Calculations on TiVO4 in I-4m2 (started as F222) with WC (remark: doubtful: it includes the strain energy of another functional's geometry) yield a total-energy difference E − E_I4̄m2 of 0.07 meV/atom. Calculations on wurtzite SiGe in P63mc with PET-OMat-S (machine-learned potential) yield a total-energy difference E − E_I4̄m2 of 12.48 meV/atom. Calculations on Si₂Sn in Fm3̄m with PET-OMAD-S (machine-learned potential) yield a total-energy difference E − E_I4̄m2 of 576.8 meV/atom. With DFT (PBE), we obtain for SnGe in P63/mmc (remark: doubtful) a total-energy difference E − E_I4̄m2 of 30.49 meV/atom. With DFT (PBE), we obtain for GePb in P6₃mc (remark: doubtful: it includes the strain energy of another functional's geometry) a total-energy difference E − E_I4̄m2 of -14.73 meV/atom. Calculations on GeSb2Se4 in R-3m with PET-OMAD-S (machine-learned potential) (remark: doubtful: it includes the strain energy of another functional's geometry) yield a total-energy difference E − E_I4̄m2 of 90.07 meV/atom. With DFT (PBE), we obtain for GaSi in Pm3̄m (remark: doubtful: it includes the strain energy of another functional's geometry) a total-energy difference E − E_I4̄m2 of 120.2 meV/atom.